Simulation summary

| Crystal | Space group | Theory | net magnetic moment μ [μB/atom] |
|---|---|---|---|
| orthorhombic BaCrCsN3 | Cmce, orthorhombic | r2SCAN meta-GGA | 0.00 |
| rhombohedral Bi2CaMg2 | R-3m, rhombohedral | HSE06+D3 | 0.00 |
| alpha-titanium nitride iodide | - | r2SCAN+rVV10 | 0.00 |
| tetragonal zinc germanate | P4_122, tetragonal | r2SCAN meta-GGA | 0.00 |
| monoclinic Al6BrFNa4O24Si6Tl4 | P2, monoclinic | r2SCAN meta-GGA | 0.00 |
| trigonal Be2CsF8Sb | P-3, trigonal | rev-vdW-DF2 | 0.00 |
| Rb4ZnP2 | R-3m | HSE06 hybrid DFT | 0.00 |
| monoclinic Sc(C2H3O3N2)(OH)F | P2_1, monoclinic | HSE06 hybrid DFT | 0.00 |